{"formula": "Os(0001)/LiGaO2(100) stack", "xc": "r2SCAN+rVV10 with HSE06 band edges", "n-type Schottky barrier [eV]": 1.79}